| Formula | Symmetry | Case | Theory | Remark | Result |
|---|---|---|---|---|---|
| InGaZnO₄ (space group R3m) with 6.25% Si substitution on the In sublattice (7.7×10²⁰ cm⁻³) | - | crystal with Ga and Zn in separate layers, periodic array of neutral dopants, at the undoped r2SCAN lattice, no spin-orbit coupling | TASK on r2SCAN geometries | not checked against measurements | Ω_cell × rms electron–dopant matrix element Mkk′ for k and k′ 0.60 Å⁻¹ apart at 1.09 eV from the band edge 24 eV Å³ |
| slab of hexagonal wurtzite Al₀.₆₇Sc₀.₃₃N(0001) in contact on both sides with the N-terminated surface of short-circuited WN(0001) electrodes | - | 8 cation planes thick, ordered alloy with zigzag chains of the rarer cation, NiAs-type WN strained to fit the film, abrupt single-domain model | r2SCAN+rVV10 | not checked against measurements; an electrode reconstructed; a band edge is near the Fermi level in r2SCAN+rVV10, so carriers may spill into the film | out-of-plane electric field E_film (negative if opposed to the polarization P) 2.2 MV/cm |
| Ni₂Al₃ | P-3m1 | point defect V_Al, the 1a Al site | RPBE + defect scattering theory | not checked against measurements | direction-averaged residual resistivity per atomic percent in the dilute limit 15.1 μΩ cm per at.% |
| carborundum (SiC) | P6₃mc | knocked-on silicon atom, 4H polytype, on one of the polytype's inequivalent sites, bonded to 4 C, 192-atom cell at 0 K, kicked along [0 1 -1 0.21], 68° from pointing at a bonded neighbour, on a line that passes 1.7 Å from the Si atom 2.6 Å ahead, one trajectory after a recoil of 24.8 eV | HSE06 on r2SCAN geometries | not checked against measurements | max. PE over trajectory frames (perfect lattice taken as zero) 21.94 eV |
| CuCl₂(001) surface | - | reaction Cu(PMe3)* + PMe3(g) → Cu(PMe3)2* at a top Cu atom (originally bonded to 4 Cl), 1.67 nm² cell | HSE06-D3(BJ)//r2SCAN+rVV10 | not checked against measurements; a lower magnetic state may exist; a state may be metastable; a structure isn't fully relaxed; another spin state is close in energy; includes a change of distant moments; its electronic state is in doubt | energy of reaction for ligand uptake -0.59 eV |
| methyl-terminated amorphous SiO₂ with residual OH (2.8 Si-CH₃ and 1.4 OH per nm²), a model of SiOCH | - | reaction OH* + MeSO3H → O3SMe* + H2O (MeSO3H = methanesulfonic acid), 1.45 nm² cell, gas at 10 Pa | transition-state theory on ωB97M-V//r2SCAN+rVV10 | not checked against measurements; one patch of a glass that a learned potential made; the slab may have a lower form | −kB d ln k_des/d(1/T) of the gaseous product at 250 °C 0.26 eV; log10 of the desorption rate constant of the gaseous product in s⁻¹ at 250 °C 11.7 |
| Y-substituted wurtzite Al₀.₇₅Sc₀.₂₅N (8.33% cation-site substitution) | - | (0001) film at +1% biaxial strain, one quasi-random Al32Sc12Y4N48 cell, single domain | r2SCAN+rVV10 | not checked against measurements | piezoelectric stress coefficient e33 2.64 C/m²; piezoelectric stress coefficient e31 -0.72 C/m²; piezoelectric stress coefficient e15 -0.24 C/m²; e31,f -2.34 C/m² |
| interstitial O at the 180° domain wall on (010) in polar orthorhombic (Pca21) Hf0.5Zr0.5O2 | - | with the tetragonal pattern reversed and the polar layers in register, which is locally Pbca, cations ordered in planes that alternate along c, charge -2, defect at (0.5, 0, 1) of the non-polar parent's cell, one defect per 53 Å² of wall | r2SCAN on r2SCAN+rVV10 geometries | not checked against measurements; the defect partly reverses its neighbours; the defect changes its form as the wall passes; uncorrected for its images' field, which can attract the wall | absolute difference in defect energy between the two domains 0.000 eV |
| unmodified copper (100) | - | ordered monolayer of the carboxylic acid C12H24O2 (R-COOH → RCOO* + ½ H2, R = undecyl), 5.26 molecules per nm², 2 per cell | rev-vdW-DF2 | this kind of calculation missed its lab check; such changes were mostly too negative | ΔWF upon coating -0.92 eV |
| freestanding Hf₀.₅Zr₀.₅O₂ membrane with (001) faces and 8 cation layers, derived from the tetragonal P42/nmc polymorph | - | indexed on a 3.6 × 3.6 × 5.2 Å cell, Hf and Zr in alternate planes, bare | r2SCAN+rVV10 | not checked against measurements; the k-mesh can miss a band edge | χ (bulk CBM, two-surface average) 3.45 eV |
| cobalt metal (Co) | P6₃/mmc | decohesion at a (0001) layer of zinc atoms substituting for cobalt, 4.78 Zn per nm² or 1 per 4 primitive cells of the plane, neutral cell, cut between atomic planes 1.98 Å apart | DFT-PBEsol | - | maximum local magnetic moment at a rigid opening of 2.2 Å 1.76 μB; largest local moment μ_max in the unrelaxed, widely separated halves 1.76 μB |
| TiN(001)/a-HfO₂/TiN(001) (+5.2 O/nm²) | - | N atom (bonded to 5 Ti at 2.06 to 2.13 Å; 2.2 Å into the electrode from the electrode's outer plane) in a stack | LAK ΔSCF on r2SCAN geometries | atoms' shifts narrowly missed their lab check; one small model of the interface; the stack has a lower, rebuilt form | N 1s core-level binding energy referenced to EF and calibrated against one experimental peak 396.65 eV; N 1s binding energy shift relative to the average peak position in the electrode interior -0.59 eV |
| unmodified tungsten (110) | - | ordered monolayer of the phosphonic acid C12H27O3P (R-PO(OH)2 → RPO3* + H2, R = dodecyl) | optB88-vdW on rev-vdW-DF2 geometries | this kind of calculation missed its lab check | optimal packing density among 3.54, 4.04 and 4.72 (lowest energy per molecule) 4.72 molecules/nm² |
| polar orthorhombic (Pca21) HfO2 with La on 18.8% of the cation sites and compensating vacancies on 4.69% of the O sites | - | stress-free, one quasi-random Hf26La6O61 cell | DFT-PBEsol | the polar phase is strongly distorted | mean static relative permittivity at constant strain 24.3; long-axis (a) static dielectric constant, strain-clamped 23.4; κ along b (static, fixed strain) 23.9; εc at fixed strain (static, polar axis) 25.5 |
| titanium carbosilicide (Ti₃SiC₂) | P6₃/mmc | Cu diffusion via vacancies, on Si's site, paired with a vacancy of Si | optB86b-vdW on r2SCAN geometries | not checked against measurements; activation energies built on it missed their lab check | migration energy in the (001) plane 0.81 eV; E_saddle,max (solute hops) − E_min (solute–vacancy pair) 0.44 eV |
| amorphous In-Ga-Zn oxide (In:Ga:Zn = 5:1:6) | - | O atom (neighbours Ga at 1.85 Å (which has 4 O), Zn at 2.03 Å (4 O), In at 2.12 Å (5 O); 3.22 Å from the defect) at an O vacancy (charge 0; the missing O was bonded to 3 In; nearest metals In at 1.3 Å, In at 2.2 Å, In at 3.0 Å, Zn at 3.3 Å and In at 3.3 Å) | r2SCAN ΔSCF | not checked against measurements; a learned potential made the glass; includes a lasting rearrangement of the glass | oxygen 1s core-level binding energy minus its mean value in the film without defects -0.08 eV |
| SiBr₃N(CH₃)₂ on tetragonal MoSi₂(112) with Si termination | - | - | detailed balance with unit sticking on rev-vdW-DF2 | this method missed its lab check on binding energies | log10(k_des/s⁻¹) at 200 °C 8.8; log10(k_des/s⁻¹) at 300 °C 10.5; log10(k_des/s⁻¹) at 400 °C 11.7 |
| amorphous 3:1:2 indium-gallium-zinc oxide | - | In atom (with a share of the trapped electrons; neighbours O at 2.05, 2.10 and 2.23 Å; nearest metal In at 2.82 Å; 4.08 Å from the defect) at an O vacancy holding one H (charge -1; as H on metal; the missing O was bonded to 3 In and 1 Zn; nearest metals Zn at 1.7 Å, In at 2.1 Å, In at 2.4 Å, In at 2.5 Å and In at 3.5 Å) | DFT-r2SCAN | not checked against measurements; a learned potential made the glass; it may ionize in a larger cell; metals trap two of the electrons, and in HSE06 such forms are almost never as stable as charge +1; without the cell's charged background, about 0.2 eV higher per unit of positive charge; with the core hole its sign may differ | In 1s binding energy shift in the initial-state approximation, relative to the In mean in the pristine film 0.11 eV; In 1s binding energy shift in the initial-state approximation, relative to the same atom without the defect 0.33 eV |
| monocation [Sc(HPO₄)(H₂O)₅]⁺ in water solution | - | pentagonal bipyramidal, singlet, ligand bound by 2 phosphoryl O, protonated at phosphoryl O; ligand, in any protonation state: phosphate | ωB97M-V/SMD//B3LYP-D4 with no outer waters | - | E_HOMO -10.420 eV; LUMO eigenvalue (state may have diffuse character) 0.374 eV; solvation free energy (continuum model) -568.7 kJ/mol; dipole moment about the center of mass 30.91 D |
| InGaZnO₄ in a low-density amorphous state at 4.75 g/cm³ | - | O atom (bonded to 1 In, 1 Ga and 1 Zn at 1.83 to 2.12 Å), defect-free, quenched sample 8 | LAK on r2SCAN geometries | such values missed their lab check; a learned potential made the glass | C_Q(¹⁷O) 4.68 MHz |
| amorphous hydrogenated silicon with 10 at.% hydrogen content (simulated as H₁₂Si₁₀₈) | - | reaction Si-Si + NH3 → Si-NH2 + H-Si of one molecule with one Si-Si bond, at one 2.48 Å bond picked for a low transition state, with the attacked Si bonded to 1 H and 3 Si, and the leaving Si to 4 Si at angles of 101°, 118° and 126° to the bond | transition-state theory on r2SCAN+rVV10 | not checked against measurements; a learned potential made the glass; other bonds change too; some cells of the glass have a lower form; the highest of 2 saddles; rough, as the saddle's unstable mode wasn't resolved; no tunnelling or back reaction | log₁₀ of the pseudo-first-order rate constant per bond in s⁻¹, in equilibrium with gas at 1 bar and 400 °C 1.5; log₁₀ of the pseudo-first-order rate constant per bond in s⁻¹, in equilibrium with gas at 1 bar and 900 °C 3.5 |
| a-HfO₂ with a surface OH coverage of 6.7 per nm² | - | reaction [C6H6N]* + HfCp2Cl2 → Cl* + [C6H6N]Hf(C5H5)2Cl (HfCp2Cl2 = dichlorobis(cyclopentadienyl)hafnium) at a full inhibitor layer of aniline (bound by aniline + OH* → C6H6N* + H2O; 4.2 per nm²), less one molecule per cell,, 1.19 nm² cell | optB88-vdW//r2SCAN+rVV10 | not checked against measurements; from a constrained structure, not a true saddle; one patch of a glass that a learned potential made | transition-state energy relative to the separated reactants 0.92 eV; barrier height measured from the adsorbed state 2.03 eV |
| loss of H⁺ and H₂O from the neutral complex [TiF(OH)₃(H₂O)₂] to form [TiF(OH)₄]⁻ in water | - | - | DLPNO-CCSD(T)/CBS//B3LYP-D4 plus ωB97M-V/SMD solvation with no outer waters and a literature proton hydration energy | the same calculation in ωB97M-V/SMD missed its lab check; the method's mean absolute error on like measurements is 4.4 log units | pKa value at 25 °C 6.3 |
| silicon (100) surface in the 2×1 reconstruction with one hydrogen atom bonded to each dimer atom | - | C atom (in C9H24HfN3; bonded to 3 H and N; one of 3 alike) of the adsorbed product of the step Si-H* + Hf(NEtMe)4 → Si-Hf(NEtMe)3* + HNEtMe, coverage 0.85 per nm² | HSE06 ΔSCF on r2SCAN+rVV10 geometries | its lab check passed, but had no case like this; the product may have lower forms | C 1s binding energy (referenced to the vacuum level of the adsorbate-free surface, calibrated to one measured line) 290.37 eV |